Computed values

Compound & Case & Theory & Remark & Result \\
\hline
α-cristobalite SiO$_{2}$(101) surface with 4.9 single silanols/nm² & etch step (*CH2)SiF3 + HCl(g) → *CH3 + SiClF3(g) (HCl breaking the last Si-C back bond), 1.63 nm² cell & HSE06-D3(BJ)//r2SCAN+rVV10 & not checked against measurements & binding energy of the reactant to the surface (negative if bound) -0.47 eV; reaction energy ΔE$_{r}$ (free reactants → free products) -0.45 eV; energy change on forming the adsorbed products from the separated reactants -0.68 eV; energy required to desorb the volatile reaction product 0.23 eV \\
W(110) with a 0.5 ML p(2×1) O overlayer in threefold hollow sites & reaction InMe3 → InMe2* + Me* (dissociative adsorption), 1.13 nm² cell & rev-vdW-DF2//r2SCAN+rVV10 & not checked against measurements & binding energy before reaction (negative if bound) -0.66 eV; E$_{rxn}$ (product vs. separated reactants) -1.55 eV; reaction energy for the lowest-energy site found, from separated reactants to product -1.98 eV \\
β phase of the clean GaAs(001)-c(4×4) surface & reaction In(CH3)3(g) → In(CH3)2* + CH3* (dissociative adsorption) at the two atoms of one dimer (bare As and bare As), the dimer is the middle one of its block, 1.28 nm² cell & r2SCAN+rVV10 & not checked against measurements & binding energy before reaction (negative if bound) -0.61 eV; E$_{rxn}$ (product vs. separated reactants) -1.45 eV \\
bare (010) face of alpha-phase MoO$_{3}$ & ligand transfer O* + SOF2 → O-SOF* + F*, which hands F to a top Mo atom (originally bonded to 6 O), 1.29 nm² cell & ωB97M-V//r2SCAN+rVV10 & not checked against measurements; the slab may be too thin & initial-state adsorption energy E$_{ads}$ (negative values indicate binding) -0.25 eV; product energy with respect to the separated reactants 0.59 eV \\